Calculated properties

[WC] Sc2Ag3 in I4/mmm: D(E) averaged from about 0.4 eV below to about 0.4 eV above E_F = 0.717 states/eV per atom